Simulation summary

Crystal, Space group, Case, Method, Result
HfVTc, Imma, (211) surface, DFT (r2SCAN), surface energy 2.85 J/m²
monoclinic Ta2Nb5W5, C2/m, -, DFT (r2SCAN), bulk modulus 230 GPa
inverse perovskite Ba3PbO, Pm-3m, (211) surface, DFT (r2SCAN), work function 2.02 eV
rhombohedral Y3ScO6, R-3, -, DD-RSH-CAM with spin-orbit coupling, calculated excess of the least direct gap over the band gap by DD-RSH-CAM 0.00 eV